r²SCAN predicts that Hg replacing Hf in monoclinic HfO2 (net spin 1 μB at charge -3 and 0 μB at charge -4, in a metastable form at charge -3) (remark: one charge is never the lowest (negative U); it has rearranged away from the named sites; such energies were too low in their lab check) has a vertical luminescence energy for conduction-band electron capture, initial defect charge -3 of 0.09 eV and a vertical defect-to-conduction-band transition energy, initial charge -4 of 2.76 eV.